First-principles data

- SiICH₃ adsorbate on NbSi₂(101̄2), Si-terminated: rev-vdW-DF2 (remark: this method missed its lab check; some starts fell apart, so it may be short-lived) formation energy relative to CH₄(g), SiH₄(g), HI(g) and H₂(g) -1.36 eV
- a-InGaZnO (In:Ga:Zn = 10:1:1), O atom (bonded to 3 In and 1 Ga; 2.89 Å from the defect) at interstitial H (charge +1; as a hydroxyl; nearest metals In at 2.6 Å, In at 2.7 Å, In at 2.8 Å, Ga at 3.0 Å and In at 3.2 Å): r2SCAN meta-GGA (remark: such values missed their lab check; a learned potential made the glass) ¹⁷O quadrupolar coupling constant C_Q -2.35 MHz, ηQ 0.36
- S at the (11-21)[1-100] symmetric tilt grain boundary in hcp Ru, substituting for Ru, 4.77 solute atoms per nm²: PBEsol + Landauer transport (remark: the same calculation in r2SCAN missed its lab check on pure metals' clean boundaries; may not be converged) segregation-induced change in GB specific resistance 0.43 fΩ m², specific resistance 0.827 fΩ m², 1 − T̄ (T̄ = mean electron transmission probability) 56.4 %, area-normalized Landauer conductance 0.6819 ×10¹⁵ S/m²
- a-InGaZnO (In:Ga:Zn = 3:2:1), O atom (bonded to 2 In and 2 Zn; 3.02 Å from the defect) at an O vacancy holding two H (charge 0; as two H on metals; the missing O was bonded to 2 In, 1 Ga and 1 Zn; nearest metals Zn at 1.9 Å, Ga at 2.1 Å, In at 2.5 Å, In at 3.1 Å and In at 3.6 Å): HSE06 on r2SCAN geometries (remark: such values missed their lab check; a learned potential made the glass) ¹⁷O quadrupolar coupling constant C_Q 1.65 MHz